Computed values

At the r²SCAN level, a Co dopant on a Hf site in baddeleyite-type HfO₂ (spin-polarized, total moment 3 μB at charge state +2 and 2 μB at charge state +1, not the lowest-energy structure but a metastable one at charge state +1) (remark: the same atoms are lower as another defect; the spin is unsure; one charge would lose its carrier to a band; the host itself traps this carrier about as well; this method missed its lab check) shows a (2+/+) defect level above the top of the valence band of -0.01 eV and a (2+/+) defect level below the bottom of the conduction band of 4.60 eV.

According to HISS, a Ti dopant on a Si site complexed with a C monovacancy in 4H-SiC in P6₃mc, no. 186 (C_h–Si_k site pair, total magnetization 0 μ_B (q = 0) and 1 μ_B (q = -1)) (remark: the spin is unsure; this method missed its lab check) has a (0/-) defect level above the top of the valence band of 2.15 eV and a (0/-) defect level below the bottom of the conduction band of 1.53 eV.

At the HISS level, a Zn monovacancy in monoclinic InGaZnO₄ in P2/m, no. 10 (ordered cation arrangement, net magnetization 1 μB (q = +1), 0 μB (q = 0)) (remark: one charge is never the lowest (negative U); this method missed its lab check) shows a (+/0) defect level above the top of the valence band of 1.83 eV and a (+/0) defect level below the bottom of the conduction band of 2.22 eV.

At the DD-RSH-CAM level, interstitial F in 2H-MoS2 in P63/mmc (remark: a lower state may be missing; this method missed its lab check) shows a (+/-) defect level above the top of the valence band of 0.32 eV and a (+/-) defect level below the bottom of the conduction band of 1.15 eV.

At the r²SCAN with HSE06 band edges level, Ru on Y's site in YAG (Y3Al5O12) in Ia-3d (remark: less sure for a partly filled d or f shell; an unsure finite-size correction; the carriers may be the host's own; a charge may not be stable; the host's gap may be too narrow) shows a (3+/2+) defect level above the top of the valence band of 0.34 eV and a (3+/2+) defect level below the bottom of the conduction band of 5.91 eV.

At the G₀W₀@r²SCAN + r²SCAN relaxation energies level, a Ce dopant on a Si site in alpha-Si₃N₄ in P31c, no. 159 (6c site, 4-fold coordinated by nitrogen, average site–N distance 1.74 Å) (remark: less sure for a partly filled d or f shell; the host's gap may be too narrow; a doubtful quasiparticle; not converged with the cell's size; not checked against measurements) shows a (0/-) defect level above the top of the valence band of 3.00 eV.

According to r²SCAN with HSE06 band edges, a P dopant on a Zr site in ferroelectric orthorhombic ZrO₂ (remark: the host's gap may be too narrow; this method missed its lab check) has a (+/-) defect level above the top of the valence band of 3.36 eV and a (+/-) defect level below the bottom of the conduction band of 2.14 eV.

At the HSE level, a Co dopant on a Mg site in MgAl₂O₄ spinel in Fd3̄m, no. 227 (remark: less sure for a partly filled d or f shell; the host's gap may be too narrow; this method missed its lab check) shows a (+/0) defect level above the top of the valence band of 1.92 eV, a (+/0) defect level below the bottom of the conduction band of 5.26 eV, a (0/-) defect level above the top of the valence band of 6.65 eV and a (0/-) defect level below the bottom of the conduction band of 0.53 eV.

According to DD-r²SCAN, a N dopant on an O site complexed with a Si dopant on a Ga site in beta-Ga₂O₃ (lowest formation energy configuration for each q) (remark: the pair may not be bound; its two charges lie on unlike sites or axes; not checked against measurements) has a (+/0) defect level above the top of the valence band of 2.75 eV, a pressure coefficient of the (+1/0) charge transition level with respect to the valence band edge of -4 meV/GPa and a pressure coefficient of EC − ε(+1/0) of 49 meV/GPa.

At the HSE level, Y on Si's site in diamond cubic Si in Fd-3m (net spin 0 μB at charge +1 and 1 μB at charge 0) shows a (+/0) defect level above the top of the valence band of 0.25 eV and a (+/0) defect level below the bottom of the conduction band of 0.89 eV.

According to DD-r²SCAN, an Au dopant on an Al site in sapphire (Al₂O₃) (lowest formation energy configuration for each q) (remark: not checked against measurements) has a (-/2-) defect level above the top of the valence band of 5.26 eV, a pressure coefficient of the (-1/-2) charge transition level with respect to the valence band edge of 19 meV/GPa and a pressure coefficient of EC − ε(-1/-2) of 31 meV/GPa.

At the r²SCAN+rVV10 level, the Nb_W-V_S defect pair in a free-standing 2H-WS₂ monolayer (remark: such values missed their lab check) shows a (+/0) defect level above the top of the valence band of -0.27 eV, a (+/0) defect level below the bottom of the conduction band of 2.24 eV, a defect level ε(+1/0) with respect to the vacuum level of -6.22 eV, a (0/-) defect level above the top of the valence band of 0.56 eV, a (0/-) defect level below the bottom of the conduction band of 1.41 eV and a defect level ε(0/-1) with respect to the vacuum level of -5.39 eV.